Computed values

formula  space group  case  theory  remark  result
CoGa3 intermetallic  No. 136  -  PBE  -  average DOS within approximately ±0.4 eV of the Fermi level 0.344 states/eV per atom
zirconium molybdenum nitride ZrMo2N3  No. 182  -2.4% biaxial strain in the (11-20) plane  LDA  -  average DOS within approximately ±0.4 eV of the Fermi level 0.397 states/eV per atom; direction-averaged in-plane stress σ_ip (positive for tension) -15.33 GPa
tellurium (Te)  No. 123  -  PBEsol  -  average DOS within approximately ±0.4 eV of the Fermi level 0.572 states/eV per atom
Hf2Zr4C3N3  C2/m  +1.2% biaxial strain in the (100) plane  PBE  -  average DOS within approximately ±0.4 eV of the Fermi level 0.254 states/eV per atom; strain energy E_s 5.695 meV/atom; direction-averaged in-plane stress σ_ip (positive for tension) 6.101 GPa
TaVNbCN2  No. 38  -1.5% biaxial strain in the (010) plane  SCAN  -  average DOS within approximately ±0.4 eV of the Fermi level 0.297 states/eV per atom
NbW3Se8  Imm2  -1.5% uniaxial strain along [001]  PBE+D3(BJ)  doubtful  average DOS within approximately ±0.4 eV of the Fermi level 0.270 states/eV per atom
Au3Al2GaSe6  Cm  -  MS2  -  average DOS within approximately ±0.4 eV of the Fermi level 0.258 states/eV per atom
W2Re2SeTe7  P3m1  -  r2SCAN  -  average DOS within approximately ±0.4 eV of the Fermi level 0.316 states/eV per atom; spin polarization around the Fermi energy 58.50 %; largest atomic spin magnetic moment 1.050 μ_B
hafnium zirconium niobium oxide HfZrNb2O8  No. 6  -0.75% uniaxial strain along [001]  PBE  doubtful  average DOS within approximately ±0.4 eV of the Fermi level 0.429 states/eV per atom
modified-fluorite ruthenium(IV) oxide  -  at 3 GPa  PBEsol  -  average DOS within approximately ±0.4 eV of the Fermi level 0.474 states/eV per atom
Nb3VC3Si  P3m1  -2% uniaxial strain along [1-100]  r2SCAN  -  average DOS within approximately ±0.4 eV of the Fermi level 0.478 states/eV per atom; strain energy E_s 4.338 meV/atom; uniaxial tensile stress (negative in compression) -5.854 GPa
molybdenum carbide Mo6C5  No. 12  +1.6% biaxial strain in the (001) plane  PBE  -  average DOS within approximately ±0.4 eV of the Fermi level 0.606 states/eV per atom; strain energy E_s 5.559 meV/atom; direction-averaged in-plane stress σ_ip (positive for tension) 4.676 GPa
Cd6SeTe5  No. 65  -  LDA  -  average DOS within approximately ±0.4 eV of the Fermi level 0.468 states/eV per atom
zirconium iron germanide Zr2Fe3Ge  No. 194  -  r2SCAN  -  average DOS within approximately ±0.4 eV of the Fermi level 0.496 states/eV per atom; spin polarization around the Fermi energy -2.66 %; largest atomic spin magnetic moment 2.303 μ_B
niobium dioxide (NbO2)  No. 12  +2.4% biaxial strain in the (100) plane, other dimensions held  WC  -  average DOS within approximately ±0.4 eV of the Fermi level 0.327 states/eV per atom
MoReS3Se  P3m1  -  PBE  -  average DOS within approximately ±0.4 eV of the Fermi level 0.456 states/eV per atom; spin polarization around the Fermi energy 11.01 %; largest atomic spin magnetic moment 0.453 μ_B
GeSi6C7  No. 160  at 6 GPa  vdW-DF-cx  -  average DOS within approximately ±0.4 eV of the Fermi level 0.206 states/eV per atom
niobium zinc gallium silicide Nb4Zn3Ga6Si3  No. 25  -  LDA  -  average DOS within approximately ±0.4 eV of the Fermi level 0.282 states/eV per atom
tungsten titanium rhenium sulfide WTi2ReS8  No. 187  -0.8% biaxial strain in the (0001) plane  PBE+D3(BJ)  doubtful: the average over energy may be far from the value at the Fermi level itself, and can even change the other way  average DOS within approximately ±0.4 eV of the Fermi level 0.374 states/eV per atom; spin polarization around the Fermi energy 11.99 %
Ga3Al3N3As2P  No. 157  -1.2% biaxial strain in the (0001) plane  WC  -  average DOS within approximately ±0.4 eV of the Fermi level 0.127 states/eV per atom
ThCr2Si2-type BaCo2As2  No. 139  spins alternating (100) planes  LAK  -  average DOS within approximately ±0.4 eV of the Fermi level 0.562 states/eV per atom; largest atomic spin magnetic moment 1.431 μ_B
SnSi5C4Ge2  P3m1  -1.2% uniaxial strain along [1-100]  LDA  -  average DOS within approximately ±0.4 eV of the Fermi level 0.170 states/eV per atom
polarite (BiPd)  -  +0.5% uniaxial strain along [100]  WC  -  average DOS within approximately ±0.4 eV of the Fermi level 0.473 states/eV per atom
Co4PtSi10  C2/m  -  LDA  -  average DOS within approximately ±0.4 eV of the Fermi level 0.313 states/eV per atom